Simulation summary

bare Ru(0001) surface, surface Ru atom (bonded to 9 Ru, and to Cl of the adsorbate; level with the adsorbate-free surface's top heavy atom; one of 6 alike) beside reacted WCl5 (split into Cl3W (on Ru) and 2 × Cl (on Ru)), coverage 0.99 × 10¹⁴ cm⁻² by r2SCAN ΔSCF on r2SCAN+rVV10 geometries (remark: its lab check passed, but had no case like this; other products may be lower) -> binding energy E_b of the ruthenium 3d5/2 level with respect to the Fermi energy after calibration to one experimental line 279.67 eV, Ru 3d5/2 core-level shift with respect to the substrate line -0.32 eV, Ru 3d5/2 XPS shift due to initial-state effects, measured from the substrate's own peak -0.27 eV, Ru 3d5/2 core-level shift from the substrate line (final-state part only) -0.05 eV